compound; space group; case; theory; result; expt.
rhombohedral NbNa7O6; R3; -; evGW0@r2SCAN; computed energy band gap 5.03 eV; -
triclinic GaLuZnSe2STe; P1; -; hybrid DFT (HSE06); "computed lowest direct bandgap 2.919 eV; harmonic mean of the directional hole effective masses 0.497 m_e; Voigt–Reuss–Hill shear modulus 11.00 GPa; Hill-averaged Young's modulus 28.96 GPa; polycrystalline Poisson's ratio ν (Hill average) 0.316; longitudinal sound velocity vl (polycrystalline) 2.765 km/s"; -
monoclinic Ga2Au; C2/c; on the lattice of AuSn2; DFT (r2SCAN); computed energy band gap 0.00 eV; unstrained Ga2Au (CaF2 type, Fm-3m): band gap 0 eV (a metal, no gap)
hexagonal Zn3SiAl; P6_3mc; -; DFT (r2SCAN); V/N 14.9 Å³/atom; -
full-Heusler AlCo2Mn; -; +2.4% biaxial strain in the (111) plane; AM05; "N(E) within ~0.2 eV of EF 0.601 states/eV per atom; mean Fermi velocity ⟨vF⟩ 1.544 10⁵ m/s; spin polarisation near the Fermi level 71.31 %; highest spin magnetic moment among all atomic sites 2.662 μ_B; strain-induced change in total energy 17.86 meV per atom; average in-plane stress (tensile positive) 10.57 GPa"; -
monoclinic YSbO4; P2_1/c; -; B1WC; computed energy band gap 3.77 eV; -
WF3; C2/m; +0.8% biaxial strain in the (001) plane; rVV10; lowest ω_opt(Γ) (< 0 if imaginary) 173.0 1/cm; -
tetragonal Zn2HgCdTe4; I-4; -; r2SCAN0; computed lowest direct bandgap 2.168 eV; -